formula, space group, method, bulk modulus [GPa], experiment
NaSc2Ti2VN6, P-3m1, PBEsol, 196, -
Li2FeF4, I4/m, r²SCAN+U, 8, -
FeNiAl2, #225, r2SCAN, 150, -
gaspéite (nickelous carbonate), -, r²SCAN+U, 146, bulk modulus 131 GPa
CoRhBi, F-43m, r²SCAN+rVV10, 123, -
Ti2SnRu3O12, #109, r²SCAN+U, 244, -
CsBiMn4Te3, #38, r²SCAN+rVV10, 15, -
BaCrAs, #129, r²SCAN+rVV10, 43, -
Bi2Mg10Te7, #5, r²SCAN+rVV10, 37, -
YOsAl, Imma, r2SCAN, 146, -
Mg6ZnFe17O31N, #1, r2SCAN, 185, -
AgTiF6, #83, r²SCAN+rVV10, 45, -
Zr3O, #194, r2SCAN, 128, -
V3Mn4Ga, #146, r2SCAN, 87, -
Cu2FeRh3O7, #160, r²SCAN+U, 198, -
Sr8ON4, #216, r²SCAN+rVV10, 46, -